DFT results

GW (G0W0 from r2SCAN) predicts that tetragonal CuNaTe [No. 129] has a Z_VBM of 0.74 and a quasiparticle weight at the conduction band minimum of 0.80.

GW (G0W0 from r2SCAN) predicts that cubic ThO2 (thorium(IV) oxide) [No. 225] has a Z_VBM of 0.78 and a quasiparticle weight at the conduction band minimum of 0.83.

GW (G0W0 from r2SCAN) gives tetragonal Cu2La2O2SSe [No. 99] a Z_VBM of 0.74 and a quasiparticle weight at the conduction band minimum of 0.79.

GW (G0W0 from HSE06) gives orthorhombic CuInSTe [No. 24] a Z_VBM of 0.76 and a quasiparticle weight at the conduction band minimum of 0.79.

GW (G0W0 from r2SCAN) predicts that tetragonal Cu2ZnSnS4 (copper zinc tin sulphide) [No. 112] has a Z_VBM of 0.68 and a quasiparticle weight at the conduction band minimum of 0.75.

GW (G0W0 from r2SCAN) predicts that tetragonal CdCu2S4Si [No. 121] has a Z_VBM of 0.72 and a quasiparticle weight at the conduction band minimum of 0.80.

GW (G0W0 from r2SCAN) predicts that cubic As8Ga7In [No. 216] has a Z_VBM of 0.77, a quasiparticle weight at the conduction band minimum of 0.78 and a calculated Eg^SOC of 1.00 eV.

GW (G0W0 from HSE06) predicts that kesterite copper magnesium tin selenide has a Z_VBM of 0.74 and a quasiparticle weight at the conduction band minimum of 0.78.